[DFT-r2SCAN] amorphous In-Zn-O with In:Zn = 2:1, O atom (bonded to 2 In and 2 Zn; 3.41 Å from the defect) at an O vacancy (charge 0; the missing O was bonded to 3 In and 1 Zn; nearest metals In at 2.0 Å, In at 2.1 Å, In at 2.5 Å, Zn at 2.8 Å and In at 3.0 Å) (remark: not checked against measurements; a learned potential made the glass; it may ionize in a larger cell; with the core hole its sign may differ): O 1s BE shift (initial state only) vs. mean O BE of the defect-free film = 0.31 eV, ΔE_B(O 1s, initial state) with respect to the same site in the defect-free cell = -0.21 eV
[DFT-r2SCAN] amorphous In-Ga-Zn oxide (In:Ga:Zn = 1:3:6), O atom (bonded to 2 Ga and 1 Zn; to 2 Ga and 2 Zn without the defect; 3.16 Å from the defect) at an O vacancy with one H 2.5 Å away (charge -1; as H on metal; the missing O was bonded to 1 Ga and 2 Zn; the metals nearest to the vacant site are Zn at 1.3 Å, Ga at 1.7 Å, Ga at 2.8 Å, Zn at 2.9 Å and Zn at 3.4 Å) (remark: not checked against measurements; a learned potential made the glass; metals trap two of the electrons, and in HSE06 such forms are almost never as stable as charge +1; without the cell's charged background, about 0.2 eV higher per unit of positive charge; with the core hole its sign may differ): O 1s BE shift (initial state only) vs. mean O BE of the defect-free film = 0.05 eV, ΔE_B(O 1s, initial state) with respect to the same site in the defect-free cell = 0.01 eV
[DFT-r2SCAN] amorphous Ga-Zn oxide (Ga:Zn = 2:1), O atom (bonded to 2 Ga and 1 Zn; 2.93 Å from the defect) at interstitial H (charge -1; as H on metal; nearest metals Zn at 1.7 Å, Zn at 1.7 Å, Ga at 2.5 Å, Ga at 3.1 Å and Ga at 3.3 Å) (remark: not checked against measurements; a learned potential made the glass; usually not the lowest form at this charge; includes a lasting rearrangement of the glass; without the cell's charged background, about 0.2 eV higher per unit of positive charge; with the core hole its sign may differ): O 1s BE shift (initial state only) vs. mean O BE of the defect-free film = -0.18 eV, ΔE_B(O 1s, initial state) with respect to the same site in the defect-free cell = -0.44 eV
[DFT-r2SCAN] amorphous In-Ga-Zn-O (In:Ga:Zn = 1:1:4), O atom (bonded to 4 Zn; 3.71 Å from the defect) at an O vacancy holding one H (charge -1; as H on metal; the missing O was bonded to 1 Ga and 2 Zn; nearest metals Ga at 1.6 Å, Zn at 1.7 Å, Zn at 2.3 Å, Zn at 3.1 Å and Zn at 3.2 Å) (remark: not checked against measurements; a learned potential made the glass; metals trap two of the electrons, and in HSE06 such forms are almost never as stable as charge +1; without the cell's charged background, about 0.2 eV higher per unit of positive charge; with the core hole its sign may differ): O 1s BE shift (initial state only) vs. mean O BE of the defect-free film = 0.17 eV, ΔE_B(O 1s, initial state) with respect to the same site in the defect-free cell = -0.04 eV
[DFT-r2SCAN] amorphous In-Zn-O with In:Zn = 1:2, O atom (bonded to 4 Zn; 3.05 Å from the defect) at an O vacancy (charge +2; the missing O was bonded to 2 In and 2 Zn; nearest metals Zn at 2.2 Å, In at 2.5 Å, Zn at 2.6 Å, In at 2.6 Å and Zn at 3.3 Å) (remark: not checked against measurements; a learned potential made the glass; without the cell's charged background, about 0.2 eV higher per unit of positive charge; with the core hole its sign may differ): O 1s BE shift (initial state only) vs. mean O BE of the defect-free film = 0.12 eV, ΔE_B(O 1s, initial state) with respect to the same site in the defect-free cell = 0.41 eV
[DFT-r2SCAN] amorphous In-Zn-O with In:Zn = 5:1, O atom (bonded to 4 In; 2.92 Å from the defect) at an O vacancy (charge +2; the missing O was bonded to 3 In; nearest metals In at 2.5 Å, In at 2.6 Å, In at 2.6 Å, In at 3.4 Å and In at 3.4 Å) (remark: not checked against measurements; a learned potential made the glass; without the cell's charged background, about 0.2 eV higher per unit of positive charge; with the core hole its sign may differ): O 1s BE shift (initial state only) vs. mean O BE of the defect-free film = 0.22 eV, ΔE_B(O 1s, initial state) with respect to the same site in the defect-free cell = 0.22 eV
[DFT-r2SCAN] amorphous In-Ga-Zn-O (In:Ga:Zn = 1:1:2), O atom (bonded to 1 Ga and 3 Zn; 3.14 Å from the defect) at interstitial H (charge -1; as a hydroxyl; nearest metals Zn at 2.4 Å, Zn at 2.5 Å, Zn at 2.5 Å, Ga at 2.5 Å and Zn at 2.9 Å) (remark: not checked against measurements; a learned potential made the glass; it may ionize in a larger cell; metals trap two of the electrons, and in HSE06 such forms are almost never as stable as charge +1; without the cell's charged background, about 0.2 eV higher per unit of positive charge; with the core hole its sign may differ): O 1s BE shift (initial state only) vs. mean O BE of the defect-free film = 0.26 eV, ΔE_B(O 1s, initial state) with respect to the same site in the defect-free cell = -0.43 eV
[DFT-r2SCAN] amorphous In-Ga-Zn-O (In:Ga:Zn = 2:1:3), O atom (bonded to 1 In, 1 Ga and 2 Zn; 3.21 Å from the defect) at interstitial H (charge +1; as a hydroxyl; nearest metals Zn at 2.4 Å, Zn at 2.5 Å, In at 2.5 Å, Ga at 2.7 Å and In at 2.7 Å) (remark: not checked against measurements; a learned potential made the glass; includes a lasting rearrangement of the glass; without the cell's charged background, about 0.2 eV higher per unit of positive charge; with the core hole its sign may differ): O 1s BE shift (initial state only) vs. mean O BE of the defect-free film = -0.31 eV, ΔE_B(O 1s, initial state) with respect to the same site in the defect-free cell = 0.05 eV